When the ScAlN<sub>2</sub>(110) surface (space group P4/mmm, #123) (4.3 Å film) is calculated with DFT-PBE, the specific surface energy is 1.0 J/m^2.